Calculated properties

compound & space group & case & method & remark & result \\
\hline
an O vacancy with added 2 F near the interface of amorphous Al2O3 on bixbyite In2O3(001) & - & 0.0 Å into the bixbyite In2O3 from interface 1 & HSE06 & one site in one model; not checked against measurements & defect passivation energy for atom exchange with F2 molecules at a mid-gap Fermi level in bixbyite-type In2O3 (negative when exothermic) -6.57 eV; passivation reaction energy (negative if exothermic) from 2 HF, releasing H2 (Fermi level at mid-gap of bixbyite In2O3) -0.76 eV \\
wurtzite AlN & P63mc & Y migration by the vacancy mechanism, path: the lowest for long-range travel within one plane, on Al's site, paired with a vacancy of Al, charge -3 & r2SCAN & not checked against measurements & diffusion energy barrier 2.85 eV \\
bare Mo(110) slab & - & reaction [C5H4N]* + Hf(NMe2)4 → NMe2* + [C5H4N]Hf(NMe2)3* (Hf(NMe2)4 = tetrakis(dimethylamido)hafnium) at a full inhibitor layer of pyridine (bound by pyridine → C5H4N* + ½ H2; 4.6 per nm²), 1.54 nm² cell, gas at 10 Pa & transition-state theory on r2SCAN+rVV10 & not checked against measurements; a structure isn't fully relaxed; from a constrained structure, not a true saddle; with estimated vibrations & log10 of the frequency factor for reaction of the adsorbed molecule in s⁻¹ at 250 °C 9.1; decadic logarithm of the rate coefficient in s⁻¹ for reaction out of the adsorbed state at 250 °C -23.4 \\
bare W(110) slab & - & reaction [C5H7O2]* + HfCp2Cl2 → Cl* + [C5H7O2]Hf(C5H5)2Cl* (HfCp2Cl2 = dichlorobis(cyclopentadienyl)hafnium) at a full inhibitor layer of acetylacetone (enol) (bound by Hacac → C5H7O2* + ½ H2; 2.7 per nm²), 1.48 nm² cell, gas at 10 Pa & transition-state theory on rev-vdW-DF2//r2SCAN+rVV10 & not checked against measurements; an unconfirmed saddle; with estimated vibrations & log10(r_net / s⁻¹) per site at 150 °C, competing reactions neglected -23.0; log10(r_net / s⁻¹) per site at 250 °C, competing reactions neglected -19.0; log10(r_net / s⁻¹) per site at 350 °C, competing reactions neglected -16.3 \\